monoclinic HfO2 (space group P21/c), W on Hf's site next to Y on Hf's site, charge 0, spin 1/2, about C1 symmetry, nucleus: O with 1 W at 2.11 Å and 3 Hf at 2.17 to 2.27 Å, 2.11 Å from the atom with the most spin by r2SCAN on HSE06 geometries (remark: in a test radical the isotropic part was over 25% off the all-electron value) -> a_iso(¹⁷O) -4.84 MHz, ¹⁷O anisotropic HFCC A_aniso (A∥ = A_iso + 2A_aniso) -4.90 MHz
monoclinic ZrO2 (space group P21/c), S on O's site, charge +1, spin 1/2, on the O site with 3 Zr at a mean 2.09 Å, about C1 symmetry, nucleus: O with 3 Zr at 2.07 to 2.25 Å and 1 S at 2.34 Å, 2.34 Å from the atom with the most spin by PBEsol on HSE06 geometries (remark: this charge is never the stable one) -> a_iso(¹⁷O) -36.3 MHz, ¹⁷O anisotropic HFCC A_aniso (A∥ = A_iso + 2A_aniso) -40.1 MHz, ¹⁷O CQ -2.98 MHz, atomic spin population (Voronoi partitioning) 0.255 electrons
HfZrO4 (space group No. 7), W(Hf)–Si(Hf) pair, polar orthorhombic phase, Hf and Zr in alternate (001) planes, charge -1, spin 3/2, about C1 symmetry, nucleus: O with 2 Zr at 2.00 to 2.14 Å and 1 W at 2.06 Å, 2.06 Å from the atom with the most spin by HSE06 -> a_iso(¹⁷O) -3.47 MHz, ¹⁷O anisotropic HFCC A_aniso (A∥ = A_iso + 2A_aniso) 1.88 MHz, atomic spin population (Voronoi partitioning) 0.102 electrons, s-projected spin magnetization within the atom's PAW sphere 0.001 electrons, local p-channel spin population (PAW-sphere projection) 0.018 electrons
hafnon (HfSiO4), Y(Hf)–Y(Hf) pair, charge 0, spin 1, about C2h symmetry, nucleus: O with 1 Si at 1.62 Å, 1 Hf at 2.10 Å and 1 Y at 2.33 Å, 2.88 Å from the atom with the most spin, mean of 4 alike by HSE06 -> a_iso(¹⁷O) -1.08 MHz, ¹⁷O anisotropic HFCC A_aniso (A∥ = A_iso + 2A_aniso) -1.68 MHz, ¹⁷O CQ -3.33 MHz, η_EFG 0.08, atomic spin population (Voronoi partitioning) 0.017 electrons, local p-channel spin population (PAW-sphere projection) 0.016 electrons
cubic Y2O3 (space group Ia-3), Ni on Y's site, charge -1, spin 1, on the Y site with 6 O at a mean 2.28 Å, about S6 symmetry, nucleus: O with 3 Y at 2.22 to 2.29 Å and 1 Ni at 2.24 Å, 2.24 Å from the atom with the most spin, mean of 6 alike by DD-PBE0 on HSE06 geometries -> a_iso(¹⁷O) -13.1 MHz, ¹⁷O anisotropic HFCC A_aniso (A∥ = A_iso + 2A_aniso) -3.60 MHz, ¹⁷O CQ -2.37 MHz, atomic spin population (Voronoi partitioning) 0.033 electrons
α-Al2O3 (space group R-3c), Pt on Al's site, charge +2, spin 1/2, about C1 symmetry, nucleus: O with 4 Al at 1.84 to 2.05 Å, 3.46 Å from the atom with the most spin by PBEsol on HSE06 geometries -> a_iso(¹⁷O) -2.70 MHz, ¹⁷O anisotropic HFCC A_aniso (A∥ = A_iso + 2A_aniso) -6.16 MHz, ¹⁷O CQ 2.29 MHz, atomic spin population (Voronoi partitioning) 0.037 electrons
zircon-type ZrSiO4, N(O)–Al(Si) pair, charge +3, spin 1/2, about C1 symmetry, nucleus: O with 1 N at 1.16 Å and 2 Zr at 2.44 to 2.65 Å, 1.16 Å from the atom with the most spin by r2SCAN on HSE06 geometries (remark: in a test radical the isotropic part was over 25% off the all-electron value) -> a_iso(¹⁷O) -20.0 MHz, ¹⁷O anisotropic HFCC A_aniso (A∥ = A_iso + 2A_aniso) -44.2 MHz
monoclinic Ga2O3, Fe(Ga)–Cl(O) pair, charge +1, spin 5/2, on the O site with 3 Ga at a mean 1.91 Å and the Ga site with 6 O at a mean 2.00 Å, about C1 symmetry, nucleus: O with 3 Ga at 1.88 to 2.04 Å and 1 Fe at 2.13 Å, 2.13 Å from the atom with the most spin by DD-PBE0 on HSE06 geometries -> a_iso(¹⁷O) -9.43 MHz, ¹⁷O anisotropic HFCC A_aniso (A∥ = A_iso + 2A_aniso) -2.48 MHz, ¹⁷O CQ -2.09 MHz, atomic spin population (Voronoi partitioning) 0.072 electrons